r2SCAN predicts that Li3BrICl [Cc] (+1.5% biaxial strain in the (100) plane) has an E_strained − E_unstrained of 1.363 meV/atom and an average in-plane stress (tensile positive) of 0.552 GPa.
PBEsol predicts that orthorhombic CdSnO₃ [Cmcm] has a formation enthalpy of -1.42 eV per atom.
PBEsol predicts that Rb2CaSnO4 [P2/m] has a formation enthalpy of -1.95 eV per atom.
rVV10 predicts that monoclinic BiSb₃S₄Te₂ [Pm] has a bulk elastic modulus of 32 GPa.
HSE06 predicts that trigonal AgAlS₂ [P3m1] (+1% biaxial strain in (101̄0), no Poisson relaxation) has a calculated smallest valence-to-conduction band gap at the same k-point of 2.785 eV, an E_strained − E_unstrained of 2.260 meV/atom and an average in-plane stress (tensile positive) of 1.931 GPa. As measured, unstrained AgAlS2 (chalcopyrite, I-42d) has a band gap of 3.13 eV.
HSE06 predicts that tetragonal BaMnAs [P4/nmm] (lattice fixed to that of BaMnP) has a net magnetization of 1.31 μB per atom.
HSE06 predicts that Ba2Sr4Se3Te3 [C2/m] has a calculated band gap of 2.49 eV.
r2SCAN gives hexagonal LuCo₃B₂ [P6/mmm] a density of states within about 0.2 eV of the Fermi energy of 0.541 states/eV per atom, an orientationally averaged unscreened plasma frequency of 4.367 eV, a basal-plane Drude plasma energy ħω_p of 2.279 eV, an intraband plasma energy for polarisation parallel to the c axis of 6.843 eV, a bulk resistivity × MFP, directional mean of 10.91 10⁻¹⁶ Ω m² and a basal-plane ρλ of 33.12 10⁻¹⁶ Ω m².